Computed values

beta-Si3N4 (P63/m), Sr on Si's site / DFT (r2SCAN) (remark: this charge state isn't settled) / Bader charge of the Sr atom (defect charge +4): 1.52 e / Bader charge of the Sr atom (defect charge +3): 1.51 e / Bader charge of the Sr atom (defect charge -2): 1.48 e